Simulation summary

At the PBEsol level, Li2ZnGeO4 in C2/m shows a wavenumber of the lowest-lying optical phonon at the Brillouin zone centre (negative if imaginary) of 150.9 cm-1.
According to MACE-MPA-0 (machine-learned potential), a neutral antimony vacancy defect (Vac<sub>Sb</sub>) (site 1 of 2) in a sheet of GeSb<sub>2</sub>STe<sub>3</sub> (vs. pure elements, 28 atoms/cell) has an energy of formation of 0.70 eV.
According to PBE, a neutral Y-on-Sc antisite (site 2 of 2) in Y3Sc2AlN6 in P3m1 (36-atom cell, from the pure elements) has an energy of formation of 0.57 eV.
At the PBE level, SnGe<sub>2</sub>CSi<sub>8</sub> in Cm shows a DOS near E<sub>F</sub> (about ±0.4 eV) of 0.100 states/eV per atom and a maximum phonon frequency at Γ (simulation cell) of 654.8 cm-1.
According to PBEsol, the (110) surface of B2 ScAg in Pm-3m (12.0 Å film) has a DOS near E<sub>F</sub> (about ±0.2 eV) of 0.982 states/eV per atom.
At the PBE level, MnAuIn<sub>4</sub> in I422 shows a V/N of 22.1 A^3/atom.
According to rev-vdW-DF2, the (111) surface plane of bcc Nb (5.7 Å thick film) has an electron work function of 3.86 eV. Measurements on the (111) surface of Nb (Im-3m) find a work function of 4.36 eV (bcc, single crystal, (111) face).
According to PBE, Al<sub>4</sub>As<sub>2</sub>PSb in Pm has a mean bond length at the As site for 4-fold coordination of 2.492 angstrom and a mean bond length at the P site for 4-fold coordination of 2.426 angstrom.
According to PBEsol, the (100) surface plane of LaRh<sub>2</sub>B<sub>2</sub>C in I4/mmm (7.7 Å thick film) has a surface formation energy of 2.02 J m-2.
At the PBEsol level, a neutral zinc vacancy defect (Vac<sub>Zn</sub>) (site 2 of 3) in MgZn<sub>5</sub>O<sub>6</sub> in R3 (supercell size: 24 atoms) (remark: doubtful: the moment doesn't fit the electron count, so bands are partly filled on this k-mesh) shows a M<sub>tot</sub> per cell of 1.767 Bohr magnetons and a largest single-site spin moment (m<sub>max</sub>) of 0.318 Bohr magnetons.
According to WC, the (11-20) surface of Pb2SSe in R-3m (8.5 Å film) has an electron affinity χ of 3.39 eV.
According to optB88-vdW, a neutral magnesium-on-antimony antisite defect (Mg<sub>Sb</sub>) in Mg<sub>6</sub>GaSb in Pmm2 (supercell size: 32 atoms) has a DOS near E<sub>F</sub> (about ±0.4 eV) of 0.445 states/eV per atom.